Computed values

Task: estimate the HSE06+D3(BJ) result for substitutional Sb on the S site (SbS) in SnSSe in P6₃mc, #186 (1 in 8).
Answer: substitution energy 2.3 eV

Task: estimate the r2SCAN meta-GGA result for MgCo₃Al₂ (110) in P4/mmm, #123 (6.1 Å film) (remark: doubtful: it includes the strain energy of another functional's geometry).
Answer: surface energy 2.0 J/m²

Q: What does mBEEF give for Zr4Co3NiGe4 in I-42m (remark: doubtful)?
A: The density of states within about 0.4 eV of the Fermi level is 0.493 states/eV per atom, the spin polarisation near the Fermi level is -1.89 % and the largest spin moment on one atom is 1.107 μB.

Task: estimate the r2SCAN+SOC result for HfPd₂Au (110) in P4/mmm, #123 (7.3 Å film) (remark: doubtful: it includes the strain energy of another functional's geometry).
Answer: surface energy 1.4 J/m²

Task: estimate the SCAN+rVV10 result for a (100)-oriented slab of Tc₂P₃ (about 10 Å thick).
Answer: work function 5.2 eV

Task: estimate the optB88-vdW result for the (110) surface of Zr4Ru in I4/m (11.0 Å film).
Answer: work function 3.8 eV

Q: What does HSE06 hybrid DFT give for Ca substituting for Li in ferroelectric LiNbO3 in R3c (1 in 8)?
A: The substitution energy is -0.3 eV.

Task: estimate the HSEsol result for the (110) surface of RuPt5 in P4/mmm (5.8 Å film) (remark: doubtful).
Answer: density of states within about 0.2 eV of the Fermi level 0.889 states/eV per atom

Task: estimate the r2SCAN50 result for BaSiN₂ in I4̄2d, #122.
Answer: median energy of the optical transitions 11.56 eV

Q: What does HSE06 hybrid DFT give for Ga₃NPAs (010) in Imm2, #44 (5.5 Å film)?
A: The ionization energy is 5.1 eV.

Task: estimate the r2SCAN+SOC result for ZrIn₂ (001) in I4₁/amd, #141 (13.6 Å film) (remark: doubtful: it includes the strain energy of another functional's geometry).
Answer: surface energy 1.1 J/m²

Q: What does DFT (PBEsol) give for Ag₅Se₂S (100) in Imm2, #44 (10.9 Å film)?
A: The computed band gap is 0.0 eV.

Task: estimate the HSE06 hybrid DFT result for a neutral Al vacancy in Ag3GaAl2 in Pmmn (24-atom cell, from the pure elements) (remark: doubtful: it includes the strain energy of another functional's geometry).
Answer: formation energy 0.6 eV

Task: estimate the rMS-RPBEl result for substitutional In on the Ge site (InGe) in Ba₃GeO₅ in P4̄3m, #215 (1 in 4).
Answer: net spin moment of the cell 1 μB and largest spin moment on one atom 0.200 μB

Task: estimate the r2SCAN+D3(BJ) result for La₄SnPbO₁₀ in P2/m, #10 (remark: doubtful: it includes the strain energy of another functional's geometry).
Answer: formation energy -3.0 eV per atom

Q: What does HSE06 hybrid DFT give for neutral C in an interstitial position (Cᵢ) in Hf₂Pd₉Bi in P4/mmm, #123 (24-atom cell, from the pure elements) (remark: doubtful: it includes the strain energy of another functional's geometry)?
A: The formation energy is 3.0 eV.

Q: What does r2SCAN meta-GGA give for CaIn₂ (112̄0) in P6₃/mmc, #194 (4.9 Å film)?
A: The work function is 3.6 eV.

As measured, Bi2O2Se (I4/mmm) has an ionisation energy of 5.1 eV (n-type, valence band level).
Task: estimate the HSE06 hybrid DFT result for the (100) surface of Bi2O2Se in C2/c (16.5 Å film).
Answer: ionization energy 4.9 eV

Q: What does MS2 give for Sr₂OsO₆ in P3̄, #147?
A: The computed widest gap near the Fermi level is 1.052 eV and the computed gap between filled and empty levels is 1.052 eV.

Q: What does DFT (PBEsol) give for a (010) film of YPd6Zn5 (about 12 Å thick ({110} on the underlying tetragonal axes))?
A: The work function is 4.5 eV.

Q: What does DFT-LDA give for HgZnTe₂ (100) in Pmn2₁, #31 (8.9 Å film)?
A: The electron affinity is 4.3 eV.

Task: estimate the HISS result for TiNb₂Ru₃ (101̄0) in P3̄m1, #164 (3.8 Å film) (remark: doubtful).
Answer: density of states within about 0.2 eV of the Fermi level 0.629 states/eV per atom

Q: What does DFT (PBEsol) give for Sb substituting for Se in Cd2SnSe4 in I-42m (1 in 20)?
A: The net spin moment of the cell is 1 μB and the largest spin moment on one atom is 0.295 μB.

Q: What does r2SCAN meta-GGA give for Pb₃SeTe₂ (010) in Pmmn, #59 (12.7 Å film)?
A: The surface energy is 0.2 J/m².